{"compound": "clean Cu(111) surface", "system": "surface Cu atom (bonded to 9 Cu, and to O of the adsorbate; 0.1 Å above the adsorbate-free surface's top heavy atom; one of 2 alike) beside the adsorbed product of the step MoO2Cl2 → MoO2Cl* + Cl*, surface coverage 1.14 nm⁻²", "method": "PBEsol ΔSCF on r2SCAN+rVV10 geometries", "remark": "its lab check passed, but had no case like this; the product may have lower forms", "E_B(Cu 2p3/2) (E_F = 0, calibrated to one experimental line) [eV]": 932.69, "Cu 2p3/2 relative binding energy (substrate line set to zero) [eV]": -0.12}